formula; space group; system; functional; remark; surface energy [J/m²]
AgInGeSe4; I-4; (101) surface; r²SCAN+rVV10; -; 0.54
CuHgCdInS4; I-4, #82; (110)-oriented surface; r²SCAN+rVV10; -; 0.56
CaYTa2O3N3; R3; (10-14) surface; r²SCAN; -; 1.57
ScTiSbO6; P42nm, #102; (110)-oriented surface; r²SCAN; -; 0.97
ScBeSi; P63/mmc, #194; (0001)-oriented surface; r²SCAN+rVV10; -; 2.16
Mo4C3; C2/m, #12; (101)-oriented surface; LDA; -; 1.96
Cs3KSe4; Immm, #71; (001)-oriented surface; r²SCAN+rVV10; -; 0.25
Cs3LuHf2Ge3TeO16; Cm; (110) surface; r²SCAN; may be polar; 0.82